Within r2SCAN ΔSCF on r2SCAN+rVV10 geometries, a surface Hf atom (bonded to 6 O, and to N of the adsorbate; 1.1 Å below the adsorbate-free surface's top heavy atom) beside the adsorbed product of the step O-Hf(C5H5)(NMe2)2* + H2O → O-Hf(C5H5)(NMe2)(OH)* + HNMe2 (earlier: HfCp(NMe2)3 binds at O-H and loses NMe2 as HNMe2) on hydroxylated (001) surface of monoclinic HfO₂ with 7.6 bridging OH groups per nm² (coverage 0.95 per nm²) (remark: its lab check passed, but had no case like this; the product may have lower forms; less sure for a transition metal in a compound) is found to have a core-level Hf 4f7/2 binding-energy shift (relative to the substrate's own line) of 0.14 eV, an initial-state part of the Hf 4f7/2 shift (relative to the substrate's own line) of 0.12 eV and a final-state (screening) part of the Hf 4f7/2 shift (relative to the substrate's own line) of 0.02 eV.